Q: What does DD-RSH-CAM give for berndtite (SnS2) in P-3m1 (+1.6% uniaxial strain parallel to [11-20])?
A: The calculated electronic band gap is 2.36 eV.
In the lab, unstrained SnS2 (berndtite, P-3m1) shows a band gap of 2.1 eV.

Task: estimate the HSE06 result for Ga2NiPd in P4/mmm.
Answer: calculated electronic band gap 0.00 eV

Q: What does optB88-vdW give for AlZnPdRh in P4mm (at p = 3 GPa)?
A: The calculated electronic band gap is 0.00 eV.

Task: estimate the r2SCAN-L result for NiSc2Sb in Amm2 (cell parameters taken from Sc2NiAs).
Answer: calculated electronic band gap 0.00 eV